Simulation summary

r2SCAN meta-GGA run on Y2GaN3 (C2/c, monoclinic) finished: lattice thermal conductivity along the most conductive direction at 300 K (r2SCAN) = 3.10 W/(m K)
r2SCAN+rVV10 run on Sc7In3 (Immm) (remark: the magnetic order is undecided) finished: largest atomic magnetic moment = 0.45 Bohr magnetons, saturation magnetisation μ_0M_s = 0.19 T, spin polarization ratio at the Fermi energy (absolute value) = 68 %, min(E_non-FM) − EFM = 2 meV per magnetic atom
r2SCAN meta-GGA run on InGa3O6 (Cm) finished: phononic thermal conductivity κph parallel to the crystallographic a axis at 300 K from the BTE at the r2SCAN level = 3.45 W/(m K), lattice thermal conductivity along the b axis at 300 K (BTE, r2SCAN) = 5.80 W/(m K), c-axis κ_lat at 300 K from first-principles Boltzmann transport (r²SCAN) = 2.26 W/(m K), phonon mean free path at 50% cumulative lattice thermal conductivity at 300 K (BTE, r2SCAN) = 12.1 nm, average lattice thermal conductivity κL at 300 K without isotope scattering (Boltzmann transport equation, r2SCAN) = 3.96 W/(m K), 4-phonon to total scattering rate ratio for heat-carrying modes (phonon BTE, r2SCAN, 300 K) = 12.0 %
G0W0@r2SCAN run on Ba3Se2S (P-3m1, trigonal) finished: onset energy of fast electron-initiated impact ionization (G0W0) = 8.56 eV, calculated G0W0 quasiparticle gap used in the ionisation rate calculation = 3.64 eV, onset energy of fast impact ionization for holes (G0W0) = 10.0 eV, hot-electron lifetime 15 eV above the conduction band edge (G0W0) = 0.65 fs
r2SCAN meta-GGA run on LiScSiO4 (Pnma, orthorhombic) finished: phononic thermal conductivity κph parallel to the crystallographic a axis at 300 K from the BTE at the r2SCAN level = 4.00 W/(m K), lattice thermal conductivity along the b axis at 300 K (BTE, r2SCAN) = 5.48 W/(m K), c-axis κ_lat at 300 K from first-principles Boltzmann transport (r²SCAN) = 4.91 W/(m K), phonon mean free path at 50% cumulative lattice thermal conductivity at 300 K (BTE, r2SCAN) = 27.3 nm, average lattice thermal conductivity κL at 300 K without isotope scattering (Boltzmann transport equation, r2SCAN) = 4.83 W/(m K), 4-phonon to total scattering rate ratio for heat-carrying modes (phonon BTE, r2SCAN, 300 K) = 10.7 %
r2SCAN, from the optical spectrum run on Zr2Ni2Cu (Immm) finished: intraband plasma frequency = 4.06 eV
r2SCAN meta-GGA run on CaTeO3 (R-3, rhombohedral) finished: shear modulus G = 21 GPa, Young's modulus = 56 GPa
Boltzmann equation in r2SCAN run on ScAsS (P2_1/m, monoclinic), temperature: 300 (remark: without scattering by electrons; metallic, and in good metals electrons carry most of the heat; the lattice part leaves out scattering by electrons, so may be too high) finished: average κL at 300 K (BTE, r2SCAN) = 8.76 W/(m K), lattice thermal conductivity along the least conductive direction at 300 K (r2SCAN) = 3.68 W/(m K), maximum-to-minimum directional phonon thermal conductivity ratio at 300 K from the r²SCAN functional = 3.18
optB86b-vdW run on hexagonal GeSb4Te7 finished: ρ_calc = 6.38 g/cm³, signed distance to the hull of all other phases (positive above) = 0 meV/atom [lab value: density = 6.503 g/cm³ (trigonal, calculated from lattice parameters)]
r2SCAN meta-GGA run on SiNCl (Pca2_1, orthorhombic) finished: enthalpy of formation = -1.37 eV per atom
r2SCAN+rVV10 run on scheelite-type SrMoO4 (I41/a) finished: electron DOS mass = 3.04 mₑ, DOS effective mass md* for holes = 6.44 mₑ, minimum CB to CB+1 separation ΔE_min around the CBM = 0.09 eV, smallest principal value of the conduction-band effective mass tensor = 2.24 mₑ, heaviest principal electron mass = 6.70 mₑ, splitting between the spin-up and spin-down conduction band minima = 0.00 eV
DFT (PBEsol) run on ScCoGe (Pnma, orthorhombic) finished: magnetization M = 0.00 Bohr magnetons per atom
r2SCAN meta-GGA run on K2Ca2Ge2O7 (P-31m, trigonal), (0001)-oriented surface finished: γ_surf = 0.92 J m⁻²
r2SCAN+U run on Ag2NiMnO4 (P2/m, monoclinic), (1 1 -1)-oriented surface finished: workfunction = 5.52 eV
r2SCAN meta-GGA run on SrAu2Ga2 (P4/nmm, tetragonal) finished: shear modulus G = 24 GPa, Young's modulus = 66 GPa
HSE06 hybrid DFT run on DySbO4 (P-1, triclinic) (remark: 4f levels left out) finished: calculated smallest direct gap = 4.35 eV, calculated E_gap with SO coupling = 4.26 eV
HSE06 hybrid DFT run on Sr2GaSbO6 (R-3, rhombohedral), temperature: 300 finished: BTE-calculated κ_latt in the direction of easiest heat flow at 300 K (DFT-HSE06) = 2.87 W/(m K), average isotopically pure lattice thermal conductivity at 300 K (BTE, HSE06) = 2.62 W/(m K), proportion of heat-carrying phonon scattering due to 4-phonon interactions at 300 K (Peierls-Boltzmann equation, HSE06 hybrid functional) = 21.0 %, MFP below which phonons contribute 50% of κ_lat at 300 K (HSE06, BTE) = 1.9 nm, 300 K lattice thermal conductivity (LTC) along a from the Peierls–Boltzmann equation using HSE06 = 2.49 W/(m K), b-axis lattice thermal conductivity at 300 K (HSE06, phonon BTE) = 2.49 W/(m K)
r2SCAN+U run on MnTeO3 (Pnma) finished: MFP above which phonons contribute half of κL at 300 K from the Boltzmann transport equation with r²SCAN+U = 12.8 nm, relative weight of four-phonon processes in the scattering of heat-conducting phonons at 300 K (r2SCAN+U Boltzmann transport) = 7.9 %
HSE06 hybrid DFT run on CuBeGaSe3 (I-42d, tetragonal) finished: calculated Eg = 2.21 eV
the Boltzmann equation for a metal (r2SCAN, scaled by Ziman's formula, with PBEsol's spin-orbit correction) run on AcRh6Sn4 (P-6m2, hexagonal) finished: electrical resistivity due to phonon scattering at 77 K in the Ziman approximation, using r2SCAN with any correction for spin-orbit interaction = 4.89 μΩ cm
r2SCAN meta-GGA run on TlBa5I4 (I4/m, tetragonal) finished: intraband plasma energy at the r2SCAN level = 1.80 eV, electrical resistivity of a square nanowire 8 nm wide at 300 K (r2SCAN) = 119.8 μΩ cm, electrical resistivity due to phonon scattering at 77 K, calculated with Ziman's formula and the r2SCAN functional = 20.99 μΩ cm, τ_Drude (300 K, r2SCAN) = 16.6 fs, phonon-limited (1/ρ)(dρ/dT) at T = 300 K from r2SCAN = 0.339 % per K, maximum-to-minimum directional resistivity ratio from the r²SCAN functional = 1.45
r2SCAN+rVV10 run on Na5CuI4 (I4/mmm) finished: cell volume per atom = 31.7 Å³/atom
r2SCAN meta-GGA run on Al7BN8 (Cm, monoclinic) finished: highest Γ-point phonon frequency without LO–TO splitting = 823 cm^-1, Raman shift of the strongest line from 700 to 1400 cm⁻¹ = 713 cm^-1, dS/dΩ of the strongest Raman line within 700–1400 cm⁻¹ = 31.7 10⁻⁹ per cm and steradian, integrated intensity of the strongest Raman peak between 700 and 1400 cm⁻¹ relative to the whole spectrum = 12 %, differential Raman cross-section per unit volume summed over all non-LO lines between 700 and 1400 cm⁻¹ = 108.5 10⁻⁹ per cm and steradian
r2SCAN+rVV10 run on Nb3C2 (P-3m1) finished: cell volume per atom = 13.0 Å³/atom
Boltzmann equation in the hybrid HSE06 run on Ba2SrThTe7 (Imm2, orthorhombic), temperature: 300 finished: mean phonon thermal conductivity at 300 K from Boltzmann transport with the HSE06 hybrid functional = 0.46 W/(m K), lattice thermal conductivity along the least conductive direction at 300 K (BTE, HSE06) = 0.40 W/(m K), lattice thermal conductivity anisotropy ratio κ_max/κ_min at 300 K (BTE, HSE06) = 1.31, average phonon linewidth-to-frequency ratio at 300 K from the Boltzmann transport equation with HSE06 = 6.49 %, wave-like tunneling fraction of κL at 300 K from the Boltzmann transport equation with HSE06 = 30.25 %
r2SCANh run on AgZn2GaSe4 (I-42m, tetragonal) finished: calculated smallest direct gap = 1.88 eV, calculated E_gap with SO coupling = 1.80 eV, ρ_calc = 5.47 g/cm³, signed distance to the hull of all other phases (positive above) = 9 meV/atom
r2SCAN, Reuss's bound at 300 K run on SrYScTe4 (Pnma, orthorhombic) finished: BR (300 K, r2SCAN) = 43.1 GPa
r2SCAN meta-GGA run on Ba2Ni2I (R-3m) finished: shear modulus G = 18 GPa, Young's modulus = 46 GPa
r2SCAN meta-GGA run on Ni2BiS (P4/nmm, tetragonal) finished: enthalpy of formation = -0.05 eV per atom
r2SCAN meta-GGA run on Fe4Pt5 (I4/mmm) finished: ρ_calc = 15.57 g/cm³, signed distance to the hull of all other phases (positive above) = 82 meV/atom, energy of cohesion = 5.46 eV per atom, DOS at EF = 0.76 per eV per atom
AMSET without the carriers' screening of phonons (r2SCAN's bands fitted to HSE06's, with spin-orbit coupling) run on orthorhombic MgGeN2 (Pna2_1, orthorhombic) finished: μp at 900 K from AMSET = 2 cm²/(V s), maximum p-type power factor at 900 K from AMSET = 4.1 μW/(cm K²), S (AMSET, p = 10¹⁹ cm⁻³, T = 900 K) = 517 uV/K, figure of merit zT at 900 K and optimal hole doping, using an assumed value of κl = 0.32, hole drift mobility along the second-best axis at T = 900 K from AMSET = 1 cm²/(V s), polar optical phonon scattering rate of holes in the pure crystal at 900 K = 336.7 per ps
r2SCAN meta-GGA run on La2ZrO5 (Pnma, orthorhombic) finished: shear modulus G = 72 GPa, Young's modulus = 189 GPa